Simulation summary

Si-H bond oxidation by Br2 in aqueous solution (Si cluster model SiH(SiH3)2-H) (3 further explicit waters, etchant at 1 mol/L, one-step oxidation) was studied in ωB97M-V/SMD//B3LYP-D4 (remark: this method missed its lab check; rough, as its top isn't a saddle), where its gas-phase electronic energy component of the Gibbs free energy of activation at 25 °C equals -32.1 kJ mol⁻¹, its continuum solvation contribution to the Gibbs energy of activation at 25 °C equals 23.1 kJ mol⁻¹, its ΔZPE‡ at 25 °C equals 2.0 kJ mol⁻¹, its thermal enthalpy part of the Gibbs energy barrier at 25 °C equals 2.6 kJ mol⁻¹ and its contribution of the entropy of activation to ΔG‡ at 25 °C (−TΔS‡) equals 47.0 kJ mol⁻¹. A free-standing 3.03 nm thick (110) film of Al3Sc (Pm-3m) (21 atomic layers, both faces Al-terminated, 300 K, current along [001]) was studied in DFT (r2SCAN) (remark: not checked against measurements), where its ballistic-limit G/W equals 19.9 G₀/nm, its ballistic conductance per unit cross-sectional area equals 0.509 ×10¹⁵ S/m², its bulk-normalized ballistic conductance per area equals 0.876 and its σ/σ_bulk (same constant τ) equals 0.662.